compound  system  functional  remark  charge state stable for all Fermi levels in the Si band gap [e]
nitrogen vacancy near the Si2N2O/Si(001) interface  site with 3 bonded Si neighbours, 0.4 Å into Si from interface 2  HISS  one site in one model; shallow levels aren't counted  1
Si dangling bond back-bonded to three Si atoms near the HfO2/Si(001) interface  depth 0.7 Å in the Si, lower (001) face against HfO2, interface 2  r2SCAN meta-GGA  one site in one model; shallow levels aren't counted  -1
an O vacancy near the interface of HfO2/SiO2 on Si(110)  2.5 Å into the amorphous SiO2 from interface 1, the upper (110) face of Si against SiO2, at a site bonded to 2 Si  HISS  one site in one model; shallow levels aren't counted  0.00
Si dangling bond (backed by two N and one O) with added H near the interface of Si4O5N2 on Si(001)  distance from interface 1 into the amorphous Si4O5N2: 4.1 Å  r2SCAN meta-GGA  one site in one model; shallow levels aren't counted; a lower structure may be missing  0.00
Si dangling bond (backed by three O) with added OH near the interface of SiO2 on Si(110)  distance from interface 2 into the amorphous SiO2: 4.3 Å  HSE06 hybrid DFT  one site in one model; shallow levels aren't counted; a lower structure may be missing  0.00
nitrogen vacancy near the Si3N4/Si(111) interface  at a depth of 5.1 Å in amorphous Si3N4 from interface 2, 3-fold coordinated by Si  HSE06 hybrid DFT  one site in one model; shallow levels aren't counted  1
F-terminated Si dangling bond (Si2O≡Si-F) near the Al2O3/Si(001) interface  depth 0.6 Å in the Si, lower (001) face against Al2O3, interface 2  r2SCAN meta-GGA  one site in one model; shallow levels aren't counted; a lower structure may be missing  0.00